| compound | space group | system | theory | remark | E_surf [J m⁻²] |
|---|---|---|---|---|---|
| Y4CS3 | I4/mmm | (100) surface, 13.4 Å film | DFT-PBEsol | - | 0.7 |
| orthorhombic ordered Na0.8Li0.2I | Immm | (100) face, 6.7-Å-thick slab | PET-OMat-S (machine-learned potential) | - | 0.2 |
| WNi3 | P63/mmc | (0001) surface, 8.4 Å film | DFT (LDA) | doubtful: it includes the strain energy of another functional's geometry | 2.9 |
| orthorhombic MoPd2Si3 | Pmc2_1 | (010) face, 18.3-Å-thick slab | DFT-r2SCAN | - | 2.6 |
| orthorhombic La2STe2 | Cmc2_1 | (110) face, 8.7-Å-thick slab | PBEsol+D3(BJ) | doubtful: it includes the strain energy of another functional's geometry | 1.0 |
| hexagonal strontia | P6_3/mmc | (10-11) face, 14.9-Å-thick slab | DFT-PBEsol | - | 1.0 |
| rhombohedral SrMg2Ag2Sn2 | R-3m | (10-10) face, 5.4-Å-thick slab | MACE-MPA-0 (machine-learned potential) | - | 0.7 |
| orthorhombic potassium peroxide | Cmce | (110) face, 7.2-Å-thick slab | SCAN+rVV10 | doubtful: it includes the strain energy of another functional's geometry | 0.5 |
| monoclinic In3Al2P4As | C2 | (100) face, 13.6-Å-thick slab | PET-OMAD-S (machine-learned potential) | - | 1.4 |
| tetragonal Mg2Pd | I4/mcm | (101) face, 8.4-Å-thick slab | MS-PBEl | doubtful: it includes the strain energy of another functional's geometry | 1.1 |
| Hf2Ge | I4/mcm | (101) surface, 8.2 Å film | PET-OMAD-S (machine-learned potential) | - | 2.0 |
| marcasite-type platinum dibismuthide | - | (001) face, 10.4-Å-thick slab | SevenNet-l3i5 (machine-learned potential) | - | 0.7 |
| monoclinic Tl2HfSe3 | P2_1/m | (010) face, 7.9-Å-thick slab | PET-MAD-S 1.6 (machine-learned potential) | - | 0.4 |
| hexagonal Zr2Se | P6_3/mmc | (11-20) face, 5.2-Å-thick slab | r²SCAN+SOC | doubtful: it includes the strain energy of another functional's geometry | 1.5 |
| monoclinic zinc molybdate | P2/c | (001) face, 9.7-Å-thick slab | r²SCAN+rVV10 | - | 1.1 |
| trigonal YScSe2 | P-3m1 | (11-20) face, 9.5-Å-thick slab | DFT-PBEsol | - | 1.0 |
| LaHfNbN3 | P21/m | (100) surface, 16.7 Å film | DFT-PBEsol | - | 2.3 |
| Ti4CuBi2 | I4/mcm | (101) surface, 6.5 Å film | DFT (LDA) | doubtful: it includes the strain energy of another functional's geometry | 1.6 |
| tetragonal YbFe2Ge2 | I4/mmm | (100) face, 3.9-Å-thick slab | DFT-r2SCAN | doubtful: it includes the strain energy of another functional's geometry | 1.4 |
| Ti2VO4 | Fdd2 | (100) surface, 7.1 Å film | DFT-PBEsol | - | 1.4 |
| tetragonal Cu2InAlS4 | I-42m | (100) face, 8.1-Å-thick slab | DFT-PBEsol | - | 0.9 |
| monoclinic BeCuGaSe3 | Cm | (010) face, 3.8-Å-thick slab | DFT-PBEsol | - | 0.4 |
| cubic CuSn2 | Fm-3m | (111) face, 14.8-Å-thick slab | DFT-PBEsol | - | 0.6 |
| rhombohedral YAgAl4Ge2 | R-3m | (11-20) face, 4.2-Å-thick slab | DFT-HSE06 | doubtful: it includes the strain energy of another functional's geometry | 1.0 |
| orthorhombic ordered ZrIn0.5Al0.5 | Pmmm | (110) face, 10.0-Å-thick slab | PET-OMat-S (machine-learned potential) | - | 1.3 |
| Ga3AlBAs5 | Imm2 | (100) surface, 5.8 Å film | MACE-MPA-0+D3(BJ) (machine-learned potential) | - | 0.8 |
| orthorhombic LaPdIn2 | Cmcm | (001) face, 14.9-Å-thick slab | r²SCAN+D3(BJ)+SOC | doubtful: it includes the strain energy of another functional's geometry | 1.3 |
| monoclinic Y2IrSi2 | C2/m | (010) face, 4.2-Å-thick slab | DFT-PBEsol | - | 1.8 |
| cubic mercury(II) fluoride | Fm-3m | (110) face, 9.8-Å-thick slab | MACE-MPA-0+D3(BJ) (machine-learned potential) | - | 0.6 |
| orthorhombic lithium metasilicate | Cmc2_1 | (110) face, 4.7-Å-thick slab | revTPSS | doubtful: it includes the strain energy of another functional's geometry | 1.0 |
| monoclinic TaNi5 | C2/m | (100) face, 11.4-Å-thick slab | optB88-vdW | doubtful: it includes the strain energy of another functional's geometry | 2.8 |
| tetragonal CaY2Pd | P4/mmm | (110) face, 5.0-Å-thick slab | DFT-HSE06 | doubtful: it includes the strain energy of another functional's geometry | 0.8 |